1. N1 Zr4 (#64): PET-OMat-S (machine-learned potential) shear modulus (Hill average) 44.84 GPa, Young's modulus (Hill average) 118.9 GPa, Poisson's ratio (Hill average) 0.325, longitudinal speed of sound in a polycrystal 5.175 km/s, transverse speed of sound in a polycrystal 2.633 km/s, elastic Debye temperature 326.6 K
2. Rh3 W1 (#194), chromium on the tungsten site, on 1 of 6 sublattice sites: HSE substitution energy 0.68 eV